{"compound": "Hf5N2", "space_group": "C2/c", "method": "r²SCAN", "D_calc [g/cm³]": 13.29, "formation energy ΔE_cp relative to the most competing phases [meV/atom]": 23, "cohesive energy E_c [eV per atom]": 7.14, "density of states at the Fermi level [per eV per atom]": 0.55}
{"compound": "BNaO2", "space_group": "R-3c", "method": "r²SCAN", "magnetization M [μB/atom]": 0.00}
{"compound": "Ga4GeSb2Te", "space_group": "I-42m", "system": "carriers: holes", "method": "HSE06 with spin-orbit coupling where it matters, at 300 K", "m*_DOS,h (HSE06) [m0]": 0.27}
{"compound": "Ga3S", "space_group": "R-3m", "system": "(0001) slab", "method": "r2SCAN+rVV10", "surface energy σ [J/m²]": 0.52}
{"compound": "La3O3S", "space_group": "R-3", "method": "r²SCAN", "D_calc [g/cm³]": 5.58, "formation energy ΔE_cp relative to the most competing phases [meV/atom]": 20, "cohesive energy E_c [eV per atom]": 6.65}
{"compound": "TiTaN", "space_group": "P3m1", "method": "r²SCAN", "α²F-weighted log-average phonon energy from r2SCAN [meV]": 26.0, "r2SCAN product λ⟨ω²⟩ of EPC constant and mean square phonon frequency [meV²]": 318}
{"compound": "TmSc2Bi", "space_group": "Cmcm", "method": "r²SCAN", "volume [A^3/atom]": 26.1}
{"compound": "LiRbTe", "space_group": "P4/nmm", "method": "strained cells' stresses (r2SCAN+rVV10)", "longitudinal elastic stiffness given to AMSET [GPa]": 36}
{"compound": "NaHoSe2", "space_group": "R-3m", "system": "temperature: 300, grain: 20, mass of: Na, mass: 6.9", "method": "Boltzmann equation in r2SCAN, with Na's mass set to 6.9", "κ_l,avg (300 K, BTE, r2SCAN, mass of one element modified) [W/(m K)]": 3.98, "maximum directional κ_L at 300 K from the r2SCAN phonon Boltzmann transport equation with one element's mass modified [W/(m K)]": 5.01, "smallest principal component of the lattice thermal conductivity tensor at 300 K from the Boltzmann transport equation with r²SCAN and a modified mass for one element [W/(m K)]": 1.91, "r2SCAN-BTE phonon thermal conductivity anisotropy factor (highest/lowest direction) at 300 K after changing the atomic mass of one element": 2.62, "r2SCAN BTE isotope-pure κ_ph at T = 300 K, averaged over directions, with one element assigned a different mass [W/(m K)]": 4.08, "mean fractional linewidth ⟨Γ/ω⟩ at T = 300 K from the phonon BTE (r2SCAN, one element assigned a different mass) [%]": 2.41}
{"compound": "GeTe4Zn2", "space_group": "I-42m", "method": "r²SCAN", "r2SCAN-BTE κ_l ∥ a at 300 K [W/(m K)]": 3.96, "BTE-calculated b-direction phonon thermal conductivity κ_ph at 300 K in r2SCAN [W/(m K)]": 3.96, "lattice contribution to the c-axis thermal conductivity at 300 K from Boltzmann transport theory at the r2SCAN level [W/(m K)]": 5.64, "phonon mean free path at 50% cumulative lattice thermal conductivity at 300 K (BTE, r2SCAN) [nm]": 91.8, "isotopically pure average lattice thermal conductivity at 300 K (r2SCAN, BTE) [W/(m K)]": 4.61, "relative weight of four-phonon processes in the scattering of heat-conducting phonons at 300 K (r2SCAN Boltzmann transport) [%]": 9.1}
{"compound": "GaPSi", "space_group": "Imm2", "method": "Boltzmann equation in r2SCAN+rVV10", "wave-like tunneling fraction of the lattice thermal conductivity at 300 K from the Boltzmann transport equation with r2SCAN [%]": 0.17, "max-to-min anisotropy ratio of the phonon thermal conductivity at 300 K from r²SCAN BTE calculations": 1.15, "lattice contribution to the thermal conductivity along the least conducting axis at 300 K, calculated by solving the BTE with the r²SCAN functional [W/(m K)]": 47.16, "⟨Γ/ω⟩ (phonon BTE, r2SCAN, 300 K) [%]": 0.56, "isotropically averaged lattice contribution to the thermal conductivity at 300 K (vdW-corrected r2SCAN) [W/(m K)]": 49.7}
{"compound": "F6MoY", "space_group": "R-3", "method": "r2SCAN+U", "modulus of elasticity in shear [GPa]": 14, "modulus of elasticity [GPa]": 23}